gaseous Ir(CNMe), name: (methyl isocyanide)iridium by r2SCAN-D4//ωB97X-D3(BJ) (remark: not checked against measurements; includes a large, rough spin-orbit shift) -> VEA 0.36 eV, electron affinity E(optimized neutral) − E(optimized anion) 0.97 eV, VDE of the anion 1.13 eV
gaseous Mo(CO)2(N2), name: dicarbonyl(dinitrogen)molybdenum by ωB97M-V//ωB97X-D3(BJ) (remark: not checked against measurements) -> VEA 0.93 eV, electron affinity E(optimized neutral) − E(optimized anion) 0.96 eV, VDE of the anion 1.01 eV
gaseous MnH2, name: manganese dihydride by CCSD(T)//ωB97X-D3(BJ) (remark: not checked against measurements; spin-contaminated) -> VEA 0.27 eV, electron affinity E(optimized neutral) − E(optimized anion) 0.28 eV, VDE of the anion 0.27 eV
gaseous Cu(thd), name: (2,2,6,6-tetramethyl-3,5-heptanedionato)copper by B2GP-PLYP-D3(BJ)//ωB97X-D3(BJ) (remark: not checked against measurements) -> VEA 0.09 eV, electron affinity E(optimized neutral) − E(optimized anion) 0.37 eV, VDE of the anion 0.87 eV